Simulation summary

With PBEsol, we obtain for Mo4TaTi [F-43m] an electronic density of states near the Fermi level (within about 0.2 eV) of 0.738 states/eV per atom.
Calculations on Mn5Au [P-62m] with OFR2 yield an electronic density of states near the Fermi level (within about 0.2 eV) of 1.081 states/eV per atom, an electron spin polarization in an energy window around E_F of -63.76 % and a maximum local spin moment of 3.614 μB.
With SCAN, we obtain for SnPd3 [Fm-3m] an electronic density of states near the Fermi level (within about 0.2 eV) of 0.397 states/eV per atom and a mean Fermi velocity ⟨v_F⟩ of 8.862 10⁵ m/s.
With vdW-DF3-opt2, we obtain for WTiNb2C4 [P3m1] an electronic density of states near the Fermi level (within about 0.2 eV) of 0.559 states/eV per atom.
Calculations on PdRhP [P4/nmm] with PBEsol yield an electronic density of states near the Fermi level (within about 0.2 eV) of 0.160 states/eV per atom, a shear modulus (VRH average) of 63.84 GPa, a Young's modulus E in the Hill approximation of 173.1 GPa, an elastic stiffness c11 of 270.0 GPa, an elastic stiffness c12 of 161.1 GPa and an elastic stiffness c13 of 140.9 GPa.
With mBEEF, we obtain for Mo2Co3Si4 [Imm2] (+3.6% biaxial strain in the (001) plane) an electronic density of states near the Fermi level (within about 0.2 eV) of 0.696 states/eV per atom.
Calculations on In2Fe [Fddd] with PBEsol+SOC (remark: not the ground state) yield an electronic density of states near the Fermi level (within about 0.2 eV) of 0.889 states/eV per atom, a maximum local spin moment of 2.110 μB and a highest atom-resolved orbital moment m_L in absolute value of 0.132 μB.
Calculations on Ga2Zn2Y [I4/mmm] with AM05 yield an electronic density of states near the Fermi level (within about 0.2 eV) of 0.238 states/eV per atom.
Calculations on Cd4Sb2Te [I4/mmm] with PBEsol+D3(BJ) yield an electronic density of states near the Fermi level (within about 0.2 eV) of 0.602 states/eV per atom.
Calculations on AlAu8 [C2/m] with BLYP (remark: doubtful) yield an electronic density of states near the Fermi level (within about 0.2 eV) of 0.290 states/eV per atom.
Calculations on Heusler GaMnCo2 [Fm-3m] with PBEsol yield an electronic density of states near the Fermi level (within about 0.2 eV) of 0.560 states/eV per atom, a mean Fermi velocity ⟨v_F⟩ of 1.985 10⁵ m/s, an electron spin polarization in an energy window around E_F of 75.07 %, a shear modulus (VRH average) of 96.04 GPa, a Young's modulus E in the Hill approximation of 251.3 GPa and a maximum local spin moment of 2.658 μB. As measured, it has an ordered moment of 3 μB (L21, for Mn).
Calculations on CoZrGe [P63/mmc] with HSE06 (remark: doubtful: a missing or small moment may come from starting with too little spin, or none) yield an electronic density of states near the Fermi level (within about 0.2 eV) of 0.566 states/eV per atom.
Calculations on Ga4AlN2As3 [R3m] (at 5 GPa) with r2SCAN yield an electronic density of states near the Fermi level (within about 0.2 eV) of 0.058 states/eV per atom.
With r2SCAN+SOC, we obtain for In4AuLiBa2 [Amm2] an electronic density of states near the Fermi level (within about 0.2 eV) of 0.457 states/eV per atom.
With PBEsol, we obtain for AlCuAgMn [F-43m] (under biaxial strain of +2% in the (001) plane, other dimensions fixed) an electronic density of states near the Fermi level (within about 0.2 eV) of 0.354 states/eV per atom, a mean Fermi velocity ⟨v_F⟩ of 7.565 10⁵ m/s, an electron spin polarization in an energy window around E_F of -11.39 %, a maximum local spin moment of 3.597 μB, a magnetocrystalline anisotropy energy E_MCA (positive favors an easy axis) of 0.002 meV/atom and a MAE per unit volume (positive for easy-axis anisotropy) of 0.018 MJ/m³.
Calculations on Zn2Co2Ce3 [C2/m] (at a pressure of 3 GPa) with SOGGA yield an electronic density of states near the Fermi level (within about 0.2 eV) of 1.535 states/eV per atom.
Calculations on USbS [P4/nmm] with PBEsol yield an electronic density of states near the Fermi level (within about 0.2 eV) of 1.862 states/eV per atom, an electron spin polarization in an energy window around E_F of 80.48 %, a shear modulus (VRH average) of 47.36 GPa, a Young's modulus E in the Hill approximation of 120.9 GPa, an elastic stiffness c11 of 145.7 GPa and an elastic stiffness c12 of 119.0 GPa.
Calculations on Sc5IrIn4 [P4/mmm] with MS0 yield an electronic density of states near the Fermi level (within about 0.2 eV) of 0.749 states/eV per atom.
With r2SCAN+rVV10, we obtain for silicon telluride [P-31m] (sheared by +2.25% between the [1-100] and [11-20] axes) an electronic density of states near the Fermi level (within about 0.2 eV) of 0.348 states/eV per atom, an energy difference ΔE with respect to the unstrained lattice of 1.242 meV/atom and a shear component of the stress tensor of 0.610 GPa.
With HSE06, we obtain for V5Se2S2 [C2/m] an electronic density of states near the Fermi level (within about 0.2 eV) of 0.402 states/eV per atom.
With AM05, we obtain for Al2InN2As [P3m1] (in the unit cell of InAl2N2P) an electronic density of states near the Fermi level (within about 0.2 eV) of 0.106 states/eV per atom.
Calculations on MoTaCr2C4 [Pmm2] (+0.75% axial strain in the [010] direction) with LDA yield an electronic density of states near the Fermi level (within about 0.2 eV) of 0.483 states/eV per atom.
Calculations on InAuTi6 [Pm-3] (at a pressure of 1.5 GPa) with WC (remark: doubtful: the average over energy may be far from the value at the Fermi level itself, and can even change the other way) yield an electronic density of states near the Fermi level (within about 0.2 eV) of 1.025 states/eV per atom.
Calculations on Hg5Cu4Mn [P4/mmm] with LDA yield an electronic density of states near the Fermi level (within about 0.2 eV) of 0.398 states/eV per atom and a maximum local spin moment of 3.259 μB.
With LDA, we obtain for Ta2HfTe6 [C2/m] (at a pressure of 1 GPa) an electronic density of states near the Fermi level (within about 0.2 eV) of 0.571 states/eV per atom.
Calculations on CdCu7 [Fm-3m] (+1.5% [001] uniaxial strain, lateral dimensions fixed) with r2SCAN yield an electronic density of states near the Fermi level (within about 0.2 eV) of 0.303 states/eV per atom, an energy difference ΔE with respect to the unstrained lattice of 1.257 meV/atom and a uniaxial stress (tension positive) of 2.519 GPa.
With r2SCAN, we obtain for Al5Cu2Ag2Ir [Cm] an electronic density of states near the Fermi level (within about 0.2 eV) of 0.263 states/eV per atom.
Calculations on CoRu2Mo [Cmcm] with r2SCAN yield an electronic density of states near the Fermi level (within about 0.2 eV) of 0.653 states/eV per atom.
Calculations on HfNbTi2Si4 [Pmmm] with HSE06 yield an electronic density of states near the Fermi level (within about 0.2 eV) of 0.393 states/eV per atom.
With LDA, we obtain for MoNi7 [P-6m2] (+1% biaxial strain in the (0001) plane, other dimensions held) an electronic density of states near the Fermi level (within about 0.2 eV) of 1.127 states/eV per atom, an energy difference ΔE with respect to the unstrained lattice of 4.028 meV/atom and a mean in-plane stress σ_∥ (positive = tensile) of 5.840 GPa.
Calculations on Sn3Fe2Mn [Cmmm] with LDA yield an electronic density of states near the Fermi level (within about 0.2 eV) of 0.863 states/eV per atom, an electron spin polarization in an energy window around E_F of -16.62 % and a maximum local spin moment of 2.385 μB.
Calculations on Ca2Ni6GaC [R-3m] with r2SCAN yield an electronic density of states near the Fermi level (within about 0.2 eV) of 0.314 states/eV per atom.